Crystal & Space group & Theory & Shear modulus [GPa] & Young's modulus [GPa] \\
\hline
Cu4TiTe4 & I-42m, No. 121 & r2SCAN & 28 & 73 \\
BaMn2Ru4O11 & C2/c & r2SCAN & 77 & 202 \\
Ta4NbGe3 & I4/mcm, No. 140 & r2SCAN & 106 & 272 \\
Sc9Ga3O2 & P-3m1, No. 164 & r2SCAN & 59 & 146 \\
Fe2Co3Ga & P-3m1, No. 164 & r2SCAN & 113 & 286 \\
La11Ni4Zn9 & Cmmm, No. 65 & r2SCAN+rVV10 & 23 & 60 \\
HoAsO4 & I41/a & r2SCAN+rVV10 & 84 & 218 \\
RbTl2Sn2 & I4/mmm, No. 139 & r2SCAN+rVV10 & 12 & 32 \\